Computed values

α-aluminum oxide (space group R-3c, no. 167), Si_{Al}–Si_{Al} pair, charge +1, spin 1/2, about C1 symmetry, nucleus: O with 1 Si at 1.70 Å and 2 Al at 1.85 to 1.96 Å, 2.45 Å from the atom with the most spin / DD-PBE0 on HSE06 geometries (remark: this charge is never the stable one) / Fermi contact hyperfine coupling a_iso of ¹⁷O: -113 MHz / uniaxial hyperfine constant b of the oxygen-17 nucleus (A∥ = a + 2b): -10.1 MHz / atomic spin population (Voronoi partitioning): 0.085 electrons